First-principles data

We ran transition-state theory with Eckart tunneling on PBE0-D3(BJ)//ωB97X-D3(BJ) on the homogeneous gas reaction in which Mo(CH2CHCH2)4 and Al(CH3)3 swap ligands to yield Mo(CH2CHCH2)3(CH3) and Al(CH2CHCH2)(CH3)2 (remark: not checked against measurements; part of the path wasn't followed, so the barrier may be higher) and found that its log10 rate constant (cm3 molecule-1 s-1, 100 °C, high-P limit) is -25.2, its log10 rate constant (cm3 molecule-1 s-1, 200 °C, high-P limit) is -22.9, its log10 rate constant (cm3 molecule-1 s-1, 300 °C, high-P limit) is -21.4 and its log10 rate constant (cm3 molecule-1 s-1, 400 °C, high-P limit) is -20.3.
When the gas-phase protolysis InHF2 + H2 → InH2F + HF is calculated with transition-state theory with Eckart tunneling on ωB97M-V//ωB97X-D3(BJ) (remark: this method missed its lab check on rates), the log10 rate constant (cm3 molecule-1 s-1, 100 °C, high-P limit) is -22.6, the log10 rate constant (cm3 molecule-1 s-1, 200 °C, high-P limit) is -20.3, the log10 rate constant (cm3 molecule-1 s-1, 300 °C, high-P limit) is -18.8 and the log10 rate constant (cm3 molecule-1 s-1, 400 °C, high-P limit) is -17.7.
When the protolysis reaction AlH(CH3)2(g) + HN(CH3)2(g) → Al(N(CH3)2)(CH3)2(g) + H2(g) is calculated with transition-state theory with Eckart tunneling on ωB97M-V//ωB97X-D3(BJ) (remark: this method missed its lab check on rates), the log10 rate constant (cm3 molecule-1 s-1, 100 °C, high-P limit) is -14.9, the log10 rate constant (cm3 molecule-1 s-1, 200 °C, high-P limit) is -14.8, the log10 rate constant (cm3 molecule-1 s-1, 300 °C, high-P limit) is -14.7 and the log10 rate constant (cm3 molecule-1 s-1, 400 °C, high-P limit) is -14.6.
We ran transition-state theory with Eckart tunneling on r2SCAN-D4//ωB97X-D3(BJ) on the gas-phase ligand exchange MoHCp(CO)3 + AlCl3 → MoCpCl(CO)3 + AlHCl2 (remark: not checked against measurements) and found that its log10 rate constant (cm3 molecule-1 s-1, 100 °C, high-P limit) is -25.9, its log10 rate constant (cm3 molecule-1 s-1, 200 °C, high-P limit) is -23.3, its log10 rate constant (cm3 molecule-1 s-1, 300 °C, high-P limit) is -21.8 and its log10 rate constant (cm3 molecule-1 s-1, 400 °C, high-P limit) is -20.7.
We ran transition-state theory with Eckart tunneling on CCSD(T)//ωB97X-D3(BJ) on gas-phase abstraction from SiH(CH3)3 by atomic chlorine to form Si(CH3)3 and HCl (remark: this method's rates of abstraction were about tenfold off measurements; in ωB97M-V at 300 °C it's limited by collisions, so only an upper bound; overstated, as the saddle lies below the reactants) and found that its log10 rate constant (cm3 molecule-1 s-1, 100 °C, high-P limit) is -9.3, its log10 rate constant (cm3 molecule-1 s-1, 200 °C, high-P limit) is -9.3, its log10 rate constant (cm3 molecule-1 s-1, 300 °C, high-P limit) is -9.3 and its log10 rate constant (cm3 molecule-1 s-1, 400 °C, high-P limit) is -9.2.
When the homogeneous gas reaction in which Ti(CH3)Cl3 and SiCl4 swap ligands to yield TiCl4 and SiCl3CH3 is calculated with transition-state theory with Eckart tunneling on r2SCAN-D4//ωB97X-D3(BJ) (remark: not checked against measurements), the log10 rate constant (cm3 molecule-1 s-1, 100 °C, high-P limit) is -35.9, the log10 rate constant (cm3 molecule-1 s-1, 200 °C, high-P limit) is -31.7, the log10 rate constant (cm3 molecule-1 s-1, 300 °C, high-P limit) is -28.9 and the log10 rate constant (cm3 molecule-1 s-1, 400 °C, high-P limit) is -27.0.
We ran transition-state theory with Eckart tunneling on PBE0-D3(BJ)//ωB97X-D3(BJ) on the gas-phase abstraction Si(CH3)3(N(CH3)2) + O → Si(CH3)3(N(CH2)(CH3)) + OH (remark: overstated, as the saddle lies below the reactants) and found that its log10 rate constant (cm3 molecule-1 s-1, 100 °C, high-P limit) is -9.6, its log10 rate constant (cm3 molecule-1 s-1, 200 °C, high-P limit) is -10.0, its log10 rate constant (cm3 molecule-1 s-1, 300 °C, high-P limit) is -10.3 and its log10 rate constant (cm3 molecule-1 s-1, 400 °C, high-P limit) is -10.5.
We ran transition-state theory with Eckart tunneling on PBE0-D3(BJ)//ωB97X-D3(BJ) on the gas-phase abstraction reaction between Nb(N(CH3)2)5 and hydrogen atoms producing Nb(CH3NCH2)(N(CH3)2)4 plus H2 (remark: not checked against measurements) and found that its log10 rate constant (cm3 molecule-1 s-1, 100 °C, high-P limit) is -10.3, its log10 rate constant (cm3 molecule-1 s-1, 200 °C, high-P limit) is -10.3, its log10 rate constant (cm3 molecule-1 s-1, 300 °C, high-P limit) is -10.3 and its log10 rate constant (cm3 molecule-1 s-1, 400 °C, high-P limit) is -10.2.
When Sb(N(CH3)2)3 + CH3 → Sb(CH3NCH2)(N(CH3)2)2 + CH4 (gas-phase abstraction) is calculated with transition-state theory with Eckart tunneling on PBE0-D3(BJ)//ωB97X-D3(BJ), the log10 rate constant (cm3 molecule-1 s-1, 100 °C, high-P limit) is -15.0, the log10 rate constant (cm3 molecule-1 s-1, 200 °C, high-P limit) is -14.6, the log10 rate constant (cm3 molecule-1 s-1, 300 °C, high-P limit) is -14.3 and the log10 rate constant (cm3 molecule-1 s-1, 400 °C, high-P limit) is -14.1.
When the gas-phase reaction Ta(CH3)3Cl2 + CH3SH → Ta(CH3S)(CH3)3Cl + HCl is calculated with transition-state theory with Eckart tunneling on ωB97M-V//ωB97X-D3(BJ) (remark: this method missed its lab check on rates), the log10 rate constant (cm3 molecule-1 s-1, 100 °C, high-P limit) is -25.7, the log10 rate constant (cm3 molecule-1 s-1, 200 °C, high-P limit) is -23.3, the log10 rate constant (cm3 molecule-1 s-1, 300 °C, high-P limit) is -21.6 and the log10 rate constant (cm3 molecule-1 s-1, 400 °C, high-P limit) is -20.4.
We ran transition-state theory with Eckart tunneling on r2SCAN-D4//ωB97X-D3(BJ) on the gas-phase protolysis MoCp2Cl2 + HI → MoCp2ClI + HCl (remark: the same calculation in ωB97M-V missed its lab check on rates; spin-contaminated) and found that its log10 rate constant (cm3 molecule-1 s-1, 100 °C, high-P limit) is -21.7, its log10 rate constant (cm3 molecule-1 s-1, 200 °C, high-P limit) is -20.0, its log10 rate constant (cm3 molecule-1 s-1, 300 °C, high-P limit) is -18.9 and its log10 rate constant (cm3 molecule-1 s-1, 400 °C, high-P limit) is -18.2.
When the gas-phase oxidative addition Cu(hfac) + H2O → CuH(hfac)(OH) (hfac: hexafluoroacetylacetonate) is calculated with transition-state theory with Eckart tunneling on ωB97M-V//ωB97X-D3(BJ) (remark: this method missed its lab check on rates; in ωB97M-V at 300 °C it's limited by the product's own Gibbs energy, so only an upper bound; a species has a lower, rearranged form; may be far slower at low pressure), the log10 rate constant (cm3 molecule-1 s-1, 100 °C, high-P limit) is -31.4, the log10 rate constant (cm3 molecule-1 s-1, 200 °C, high-P limit) is -27.6, the log10 rate constant (cm3 molecule-1 s-1, 300 °C, high-P limit) is -25.1 and the log10 rate constant (cm3 molecule-1 s-1, 400 °C, high-P limit) is -23.3.
When the gas-phase reaction between AlCl3 and GeH3 yielding AlCl2 and GeH3Cl by abstraction is calculated with transition-state theory with Eckart tunneling on PW6B95-D3(BJ)//ωB97X-D3(BJ), the log10 rate constant (cm3 molecule-1 s-1, 100 °C, high-P limit) is -20.8, the log10 rate constant (cm3 molecule-1 s-1, 200 °C, high-P limit) is -19.0, the log10 rate constant (cm3 molecule-1 s-1, 300 °C, high-P limit) is -17.8 and the log10 rate constant (cm3 molecule-1 s-1, 400 °C, high-P limit) is -17.0.
We ran transition-state theory with Eckart tunneling on CCSD(T)//ωB97X-D3(BJ) on the gas-phase reaction Mo(NH2)Cl4 + NH3 → Mo(NH2)2Cl3 + HCl (remark: the same calculation in ωB97M-V missed its lab check on rates; its basis overbinds saddles with such heavy atoms, so the barrier is probably too low) and found that its log10 rate constant (cm3 molecule-1 s-1, 100 °C, high-P limit) is -18.1, its log10 rate constant (cm3 molecule-1 s-1, 200 °C, high-P limit) is -17.2, its log10 rate constant (cm3 molecule-1 s-1, 300 °C, high-P limit) is -16.5 and its log10 rate constant (cm3 molecule-1 s-1, 400 °C, high-P limit) is -16.1.
We ran transition-state theory with Eckart tunneling on PBE0-D3(BJ)//ωB97X-D3(BJ) on the gas-phase abstraction Mo((CH3)3CN)2Cl2 + SiH3 → Mo((CH3)3CN)2Cl + SiH3Cl (remark: not checked against measurements; overstated, as the saddle lies below the reactants) and found that its log10 rate constant (cm3 molecule-1 s-1, 100 °C, high-P limit) is -9.5, its log10 rate constant (cm3 molecule-1 s-1, 200 °C, high-P limit) is -10.0, its log10 rate constant (cm3 molecule-1 s-1, 300 °C, high-P limit) is -10.6 and its log10 rate constant (cm3 molecule-1 s-1, 400 °C, high-P limit) is -11.0.
When the homogeneous gas reaction in which VOCl3 and SiH(CH3)3 swap ligands to yield VH(O)Cl2 and SiCl(CH3)3 is calculated with transition-state theory with Eckart tunneling on PW6B95-D3(BJ)//ωB97X-D3(BJ) (remark: not checked against measurements), the log10 rate constant (cm3 molecule-1 s-1, 100 °C, high-P limit) is -24.7, the log10 rate constant (cm3 molecule-1 s-1, 200 °C, high-P limit) is -22.7, the log10 rate constant (cm3 molecule-1 s-1, 300 °C, high-P limit) is -21.3 and the log10 rate constant (cm3 molecule-1 s-1, 400 °C, high-P limit) is -20.3.
We ran transition-state theory with Eckart tunneling on ωB97M-V//ωB97X-D3(BJ) on the gas-phase ligand exchange Ru(CH3)Cp(CO)2 + AlCl3 → Ru(CH3)Cl(CO)2 + AlCpCl2 (remark: not checked against measurements; in ωB97M-V at 300 °C it's limited by the products' separation, so only an upper bound; a lower saddle may exist) and found that its log10 rate constant (cm3 molecule-1 s-1, 100 °C, high-P limit) is -31.8, its log10 rate constant (cm3 molecule-1 s-1, 200 °C, high-P limit) is -26.6, its log10 rate constant (cm3 molecule-1 s-1, 300 °C, high-P limit) is -23.2 and its log10 rate constant (cm3 molecule-1 s-1, 400 °C, high-P limit) is -20.8.
When the gas-phase ligand exchange Pt(acac)2 + SiCl4 → Pt(acac)Cl + SiCl3OC(CH3)(CHC(CH3)(O)) (acac: acetylacetonate) is calculated with transition-state theory with Eckart tunneling on PBE0-D3(BJ)//ωB97X-D3(BJ) (remark: not checked against measurements), the log10 rate constant (cm3 molecule-1 s-1, 100 °C, high-P limit) is -32.7, the log10 rate constant (cm3 molecule-1 s-1, 200 °C, high-P limit) is -29.0, the log10 rate constant (cm3 molecule-1 s-1, 300 °C, high-P limit) is -26.6 and the log10 rate constant (cm3 molecule-1 s-1, 400 °C, high-P limit) is -24.9.
We ran transition-state theory with Eckart tunneling on PW6B95-D3(BJ)//ωB97X-D3(BJ) on the gas-phase oxidative addition Rh(acac)(cod) + CH3CH2I → Rh(C2H5)(acac)(cod)I (acac: acetylacetonate, cod: 1,5-cyclooctadiene) (remark: the same calculation in ωB97M-V missed its lab check on rates; may be far slower at low pressure; backside and radical paths weren't searched) and found that its log10 rate constant (cm3 molecule-1 s-1, 100 °C, high-P limit) is -33.6, its log10 rate constant (cm3 molecule-1 s-1, 200 °C, high-P limit) is -29.8, its log10 rate constant (cm3 molecule-1 s-1, 300 °C, high-P limit) is -27.3 and its log10 rate constant (cm3 molecule-1 s-1, 400 °C, high-P limit) is -25.5.
When the formation of IrH(CH3O)Cl(CO)3 from IrCl(CO)3 and CH3OH by gas-phase oxidative addition is calculated with transition-state theory with Eckart tunneling on r2SCAN-D4//ωB97X-D3(BJ) (remark: the same calculation in ωB97M-V missed its lab check on rates; may be far slower at low pressure), the log10 rate constant (cm3 molecule-1 s-1, 100 °C, high-P limit) is -34.6, the log10 rate constant (cm3 molecule-1 s-1, 200 °C, high-P limit) is -30.3, the log10 rate constant (cm3 molecule-1 s-1, 300 °C, high-P limit) is -27.5 and the log10 rate constant (cm3 molecule-1 s-1, 400 °C, high-P limit) is -25.4.
When the gas-phase protolysis SiH2IN(CH3)2 + HI → SiHI2N(CH3)2 + H2 is calculated with transition-state theory with Eckart tunneling on CCSD(T)//ωB97X-D3(BJ) (remark: the same calculation in ωB97M-V missed its lab check on rates; its basis overbinds saddles with such heavy atoms, so the barrier is probably too low), the log10 rate constant (cm3 molecule-1 s-1, 100 °C, high-P limit) is -32.4, the log10 rate constant (cm3 molecule-1 s-1, 200 °C, high-P limit) is -28.3, the log10 rate constant (cm3 molecule-1 s-1, 300 °C, high-P limit) is -25.6 and the log10 rate constant (cm3 molecule-1 s-1, 400 °C, high-P limit) is -23.6.
We ran transition-state theory with Eckart tunneling on r2SCAN-D4//ωB97X-D3(BJ) on the gas-phase oxidative addition Cu(acac) + N2H4 → Cu(acac)(NH2)2 (acac: acetylacetonate) (remark: the same calculation in ωB97M-V missed its lab check on rates; spin-contaminated; may be far slower at low pressure; the pair may be trapped as a complex) and found that its log10 rate constant (cm3 molecule-1 s-1, 100 °C, high-P limit) is -10.4, its log10 rate constant (cm3 molecule-1 s-1, 200 °C, high-P limit) is -11.2, its log10 rate constant (cm3 molecule-1 s-1, 300 °C, high-P limit) is -11.6 and its log10 rate constant (cm3 molecule-1 s-1, 400 °C, high-P limit) is -11.9.
When the gas-phase addition W((CH3)3CN)2(N(CH3)2)2 + SiH2Cl2 → W(SiH2ClNC(CH3)3)((CH3)3CN)(N(CH3)2)2Cl is calculated with transition-state theory with Eckart tunneling on r2SCAN-D4//ωB97X-D3(BJ) (remark: not checked against measurements; may be far slower at low pressure), the log10 rate constant (cm3 molecule-1 s-1, 100 °C, high-P limit) is -21.6, the log10 rate constant (cm3 molecule-1 s-1, 200 °C, high-P limit) is -20.6, the log10 rate constant (cm3 molecule-1 s-1, 300 °C, high-P limit) is -19.9 and the log10 rate constant (cm3 molecule-1 s-1, 400 °C, high-P limit) is -19.4.
When the homogeneous gas reaction in which SiF4 and TiCl4 swap ligands to yield SiClF3 and TiCl3F is calculated with transition-state theory with Eckart tunneling on CCSD(T)//ωB97X-D3(BJ) (remark: not checked against measurements; its basis overbinds saddles with such heavy atoms, so the barrier is probably too low), the log10 rate constant (cm3 molecule-1 s-1, 100 °C, high-P limit) is -29.0, the log10 rate constant (cm3 molecule-1 s-1, 200 °C, high-P limit) is -25.8, the log10 rate constant (cm3 molecule-1 s-1, 300 °C, high-P limit) is -23.7 and the log10 rate constant (cm3 molecule-1 s-1, 400 °C, high-P limit) is -22.2.
We ran transition-state theory with Eckart tunneling on PBE0-D3(BJ)//ωB97X-D3(BJ) on the reaction of Mo(N(CH3)2)4 with Si2H6 in the gas phase to give MoH(N(CH3)2)3 and CH3N(CH3)SiH2SiH3 (remark: not checked against measurements; needs a change of spin, so may be far slower) and found that its log10 k (k in cm³ molecule⁻¹ s⁻¹, 100 °C, singlet path, high-pressure limit) is -19.0, its log10 k (k in cm³ molecule⁻¹ s⁻¹, 200 °C, singlet path, high-pressure limit) is -18.3, its log10 k (k in cm³ molecule⁻¹ s⁻¹, 300 °C, singlet path, high-pressure limit) is -17.7 and its log10 k (k in cm³ molecule⁻¹ s⁻¹, 400 °C, singlet path, high-pressure limit) is -17.3.
When the homogeneous gas reaction in which WH2(O)F2 and SiH4 swap ligands to yield WH3(O)F and SiH3F is calculated with transition-state theory with Eckart tunneling on ωB97M-V//ωB97X-D3(BJ) (ωB97X-V for some structures) (remark: not checked against measurements), the log10 rate constant (cm3 molecule-1 s-1, 100 °C, high-P limit) is -19.5, the log10 rate constant (cm3 molecule-1 s-1, 200 °C, high-P limit) is -18.2, the log10 rate constant (cm3 molecule-1 s-1, 300 °C, high-P limit) is -17.3 and the log10 rate constant (cm3 molecule-1 s-1, 400 °C, high-P limit) is -16.7.
We ran transition-state theory with Eckart tunneling on r2SCAN-D4//ωB97X-D3(BJ) on NiCl2(g) + CH3C(O)OH(g) → Ni(CH3C(O)O)Cl(g) + HCl(g) (remark: the same calculation in ωB97M-V missed its lab check on rates; overstated, as the saddle lies below the reactants) and found that its log10 rate constant (cm3 molecule-1 s-1, 100 °C, high-P limit) is -9.6, its log10 rate constant (cm3 molecule-1 s-1, 200 °C, high-P limit) is -9.7, its log10 rate constant (cm3 molecule-1 s-1, 300 °C, high-P limit) is -9.9 and its log10 rate constant (cm3 molecule-1 s-1, 400 °C, high-P limit) is -10.2.
When the gas-phase addition OsO4 + H2S → OsO3(OH)(SH) is calculated with transition-state theory with Eckart tunneling on PBE0-D3(BJ)//ωB97X-D3(BJ) (remark: not checked against measurements; may be far slower at low pressure), the log10 rate constant (cm3 molecule-1 s-1, 100 °C, high-P limit) is -26.7, the log10 rate constant (cm3 molecule-1 s-1, 200 °C, high-P limit) is -23.9, the log10 rate constant (cm3 molecule-1 s-1, 300 °C, high-P limit) is -21.9 and the log10 rate constant (cm3 molecule-1 s-1, 400 °C, high-P limit) is -20.5.
When the gas-phase reaction ZrCl4 + HBr → ZrBrCl3 + HCl is calculated with transition-state theory with Eckart tunneling on r2SCAN-D4//ωB97X-D3(BJ) (remark: the same calculation in ωB97M-V missed its lab check on rates), the log10 rate constant (cm3 molecule-1 s-1, 100 °C, high-P limit) is -14.4, the log10 rate constant (cm3 molecule-1 s-1, 200 °C, high-P limit) is -14.0, the log10 rate constant (cm3 molecule-1 s-1, 300 °C, high-P limit) is -13.7 and the log10 rate constant (cm3 molecule-1 s-1, 400 °C, high-P limit) is -13.5.
When the protolysis reaction ZrF4(g) + HN(CH3)2(g) → Zr(N(CH3)2)F3(g) + HF(g) is calculated with transition-state theory with Eckart tunneling on CCSD(T)//ωB97X-D3(BJ) (remark: the same calculation in ωB97M-V missed its lab check on rates; its basis overbinds saddles with such heavy atoms, so the barrier is probably too low), the log10 rate constant (cm3 molecule-1 s-1, 100 °C, high-P limit) is -23.0, the log10 rate constant (cm3 molecule-1 s-1, 200 °C, high-P limit) is -20.8, the log10 rate constant (cm3 molecule-1 s-1, 300 °C, high-P limit) is -19.4 and the log10 rate constant (cm3 molecule-1 s-1, 400 °C, high-P limit) is -18.3.
When the homogeneous gas reaction in which WH2F4 and AlH3 swap ligands to yield WH3F3 and AlH2F is calculated with transition-state theory with Eckart tunneling on CCSD(T)//ωB97X-D3(BJ) (remark: not checked against measurements; in ωB97M-V at 300 °C it's limited by collisions, so only an upper bound; part of the path wasn't followed, so the barrier may be higher; overstated, as the saddle lies below the reactants; the pair may be trapped as a complex; its basis overbinds saddles with such heavy atoms, so the barrier is probably too low), the log10 rate constant (cm3 molecule-1 s-1, 100 °C, high-P limit) is -9.4, the log10 rate constant (cm3 molecule-1 s-1, 200 °C, high-P limit) is -9.3, the log10 rate constant (cm3 molecule-1 s-1, 300 °C, high-P limit) is -9.4 and the log10 rate constant (cm3 molecule-1 s-1, 400 °C, high-P limit) is -9.6.
We ran transition-state theory with Eckart tunneling on ωB97M-V//ωB97X-D3(BJ) on the gas-phase addition Mo((CH3)3CN)2Cl2 + CH3OH → Mo((CH3)3CNH)((CH3)3CN)(CH3O)Cl2 (remark: not checked against measurements; may be far slower at low pressure) and found that its log10 rate constant (cm3 molecule-1 s-1, 100 °C, high-P limit) is -20.5, its log10 rate constant (cm3 molecule-1 s-1, 200 °C, high-P limit) is -19.5, its log10 rate constant (cm3 molecule-1 s-1, 300 °C, high-P limit) is -18.7 and its log10 rate constant (cm3 molecule-1 s-1, 400 °C, high-P limit) is -18.2.